Computed values

OH-covered a-InGaZnO<sub>4</sub> with 6.9 OH nm⁻², reaction O-AlCl2* + H2O → O-AlCl(OH)* + HCl (co-reactant's ligand exchange; following O-H* + AlCl3 → O-AlCl2* + HCl; the grafted Al is bonded to one O and one OH of the surface), 1.16 nm² cell by transition-state theory on r²SCAN+rVV10 (remark: this method missed its lab check on barriers; a higher saddle may lie on the way; one patch of a glass that a learned potential made; the barrier may be largely the molecule's release from another site; the products lie above the transition state) → log10 k (s⁻¹) for barrier crossing from the adsorbed state, 400 °C 6.2
alpha-quartz SiO2 in P3221, C on O's site next to C on Si's site, charge +1, C1 symmetry, local vibrational mode: the 2nd highest of 3, shared by the defect's C and C by r2SCAN (remark: its lab check passed, but had no case like this) → ¹²C→¹³C isotope shift of the harmonic frequency with both defect C atoms substituted -37.4 cm⁻¹